Calculated properties

transition-state theory on optB88-vdW//r²SCAN+rVV10 gives the reaction Mo(PhEt)(PhEt·H)* + H2 → MoH(PhEt)(PhEt·H)* + H* (with that H on an atom that held the fragment) on methylated amorphous SiO2 (a model of SiOCH), with 2.8 Si-CH3 and 1.4 OH per nm², carrying the product of O-H* + Mo(PhEt)2 → O-Mo(PhEt)(PhEt·H)* (at a gas pressure of 10 Pa, in a 1.45 nm² simulation cell) (remark: not checked against measurements; a lower path may exist; one patch of a glass that a learned potential made; the precursor's own reaction is doubtful; the slab may have a lower form; with estimated vibrations) a log10(k/s⁻¹) from the adsorbed state at 250 °C of -0.7.
transition-state theory on ωB97M-V//r²SCAN+rVV10 predicts that the reaction O-H* + Hf(NMe2)4 → O-Hf(NMe2)3* + HNMe2 (Hf(NMe2)4 = tetrakis(dimethylamido)hafnium) at a full inhibitor layer of octylphosphonic acid (bound by OctPO3H2 + OH* → PC8H17O3* + H* + H2O; 5.0 per nm²), less one molecule per cell, on amorphous HfO2 surface with an OH density of 6.7 nm⁻² (at a gas pressure of 10 Pa, in a 1.19 nm² simulation cell) (remark: not checked against measurements; from a constrained structure, not a true saddle; one patch of a glass that a learned potential made; the reference layer relaxed to a lower form; with estimated vibrations) has a log10(k/s⁻¹) from the adsorbed state at 250 °C of -40.8.